DFT results

compound	system	functional	remark	initial-state In 1s binding-energy shift (relative to its element's mean in the defect-free film) [eV]	initial-state In 1s binding-energy shift (relative to the same atom without the defect) [eV]
amorphous InGaZnO4 (a-InGaZnO4)	In atom (bonded to 6 O; 3.43 Å from the defect) at interstitial H (charge -1; as H on metal; nearest metals Zn at 1.7 Å, Ga at 1.9 Å, In at 3.0 Å, In at 3.3 Å and Zn at 3.4 Å)	r²SCAN	not checked against measurements; a learned potential made the glass; usually not the lowest form at this charge; without the cell's charged background, about 0.2 eV higher per unit of positive charge; with the core hole its sign may differ	-0.50	-0.02
amorphous oxide of In and Ga in the atomic ratio 1:1	In atom (bonded to 6 O; 3.91 Å from the defect) at an O vacancy (charge +2; the missing O was bonded to 1 In and 2 Ga; nearest metals Ga at 1.7 Å, Ga at 1.8 Å, In at 2.1 Å, Ga at 3.0 Å and Ga at 3.2 Å)	r²SCAN	not checked against measurements; a learned potential made the glass; without the cell's charged background, about 0.2 eV higher per unit of positive charge; with the core hole its sign may differ	-0.24	-0.36